compound & case & functional & remark & common logarithm of the pseudo-unimolecular rate constant in s⁻¹ at 200 °C with the co-reactant at 100 Pa & common logarithm of the pseudo-unimolecular rate constant in s⁻¹ at 300 °C with the co-reactant at 100 Pa & common logarithm of the pseudo-unimolecular rate constant in s⁻¹ at 400 °C with the co-reactant at 100 Pa \\
\hline
the gas-phase reaction Ge(hfac)2 + H2O → Ge(OH)(hfac) + Hhfac & hfac: hexafluoroacetylacetonato & transition-state theory on r2SCAN-D4//PBE0-D3(BJ) & not checked against measurements; the saddle lies below the separated products; the reactants first form a complex; the barrier from the reactants' complex may be much higher & 3.6 & 3.3 & 3.1 \\
gas-phase reaction TaH5 + NH3 → TaH4(NH2) + H2 & - & transition-state theory on CCSD(T)//ωB97M-V & not checked against measurements; the reactants first form a complex; the barrier from the reactants' complex may be much higher & 6.6 & 5.9 & 5.5 \\
gas-phase reaction SiH3(NiPr2) + HF → SiH3F + HNiPr2 & - & transition-state theory on ωB97M(2)//PBE0-D3(BJ) & not checked against measurements; the barrier from the reactants' complex may be much higher & 0.5 & 0.8 & 0.9 \\
gas-phase reaction GeI4 + HF → GeFI3 + HI & - & transition-state theory on ωB97M-V//PBE0-D3(BJ) & not checked against measurements; the barrier from the reactants' complex may be much higher & -10.2 & -7.8 & -6.1 \\